When a W vacancy near the interface of amorphous HfO2 on monolayer WSe2 (3.2 Å into the monolayer WSe2 from interface 2, at a site bonded to 6 Se) is calculated with HISS (remark: one site in one model; the carrier is trapped on other atoms nearby; not converged with the cell's size; a broken-symmetry spin state; the same calculation in HSE06 missed its lab check), the transition level above valence band of monolayer WSe2 (-2/-3) is 1.06 eV.
We ran TASK on V_O near the interface of amorphous Al2O3 deposited on monolayer WSe2 (3-coordinated site (all Al) in amorphous Al2O3, 4.8 Å away from interface 1) (remark: one site in one model; one charge is only metastable; includes a wider rearrangement of the stack; a lower structure may be missing; the same calculation in HSE06 missed its lab check) and found that its transition level above valence band of monolayer WSe2 (+2/+1) is 1.58 eV.